Simulation summary

compound & symmetry & method & Sommerfeld coefficient γ in r2SCAN [mJ/(mol K²)] \\
\hline
Sc3AsSe2 & P-3m1 & r2SCAN with the coupling to phonons & 10.84 \\